Simulation summary

## Ga2AlN3 in Immm, -2% uniaxial strain along [100]
PET-MAD-S 1.6 (machine-learned potential) results
volume: 8.9 Å³ per atom